Within r2SCAN+rVV10, the reaction Mg-O + H2 → Mg-H + H-O of one molecule with one Mg-O bond in a-MgSiO₃ (reaction product at a typical 2.21 Å bond, attacked Mg 5-fold coordinated by O, leaving O bound to 2 Si and 1 Mg at 90° and 120° to the bond) (remark: a learned potential made the glass; other bonds change too) is found to have a Bader charge on Mg at the site of attack of 1.69 e, a leaving O Bader charge of -1.54 e, a net atomic charge of the molecule's attacking H from Bader analysis of -0.75 e and a net atomic charge of the transferred H from Bader analysis of 0.68 e.